Simulation summary

[SevenNet-0 (machine-learned potential)] Mn3Ge (P63/mmc): lowest zone-center optical phonon frequency (negative if imaginary) = 64.52 cm^-1
[DFT-LDA] K2NiCl4 (P4/mmm): bulk modulus B_0 = 20 GPa
[HISS] fluorite-type NiSi2, +2.25% biaxial strain in (110), no Poisson relaxation: calculated band gap = 0.00 eV
[rVV10] ordered GaTe0.5S0.5 (P63mc), under an applied pressure of 2 GPa: lowest zone-center optical phonon frequency (negative if imaginary) = 22.85 cm^-1
[optB88-vdW] PtAl4Sn (P4/mmm), on the lattice of PtAl4Ge: electronic DOS in a window of about ±0.2 eV centered on the Fermi energy = 0.236 states/eV per atom
[DFT-LDA] ordered Mg0.5Zn0.5Se (R-3m), -3.6% biaxial strain in (10-10), no Poisson relaxation: strain energy = 31.89 meV/atom, average in-plane stress (σ_xx + σ_yy)/2 (tensile > 0) = -8.132 GPa
[HSE06 hybrid DFT] ordered CaAs0.25P2.75 (P1): calculated band gap = 1.77 eV
[DFT-LDA] CsVTeSe2 (P-1): cell volume per atom = 29.8 A^3/atom
[DFT (PBEsol)] ordered Cd0.75Mg0.25S0.75Te0.25 (P3m1) (remark: without LO-TO splitting): ω_max(Γ) = 343 cm^-1
[SCAN+rVV10] La4Au2Zn3Ag3 (Fmm2): ΔH_f = -0.59 eV per atom
[HSE06 hybrid DFT] wolframite-type GaNbO4: calculated lowest direct band-gap energy E_dir = 4.804 eV
[DFT (PBEsol)] Mg4ZnSe5 (R-3m): ΔH_f = -1.08 eV per atom
[vdW-DF-cx] BaCaZnSn (F-43m) (remark: doubtful: the gap is so narrow that the bands may be crossed or inverted): calculated lowest direct band-gap energy E_dir = 0.325 eV
[r²SCAN0] TiSi2C3 (I-4m2), -0.75% uniaxial strain along [001]: calculated lowest direct band-gap energy E_dir = 2.585 eV
[SG4] TiAlSi (P-62m): electronic DOS in a window of about ±0.2 eV centered on the Fermi energy = 0.824 states/eV per atom
[HSE12] Heusler Co2MnGa (Fm-3m), +1.6% uniaxial strain along [110] (remark: doubtful): cell volume per atom = 14.0 A^3/atom